WC gives ZnCa$_{2}$BaO$_{4}$ (space group #65) (remark: doubtful: it includes the strain energy of another functional's geometry) an energy of mixing ΔE$_{mix}$ (reference states: Ca$_{3}$ZnO$_{4}$ and Ba$_{3}$ZnO$_{4}$, both in space group Cmmm) of 42.26 meV per atom.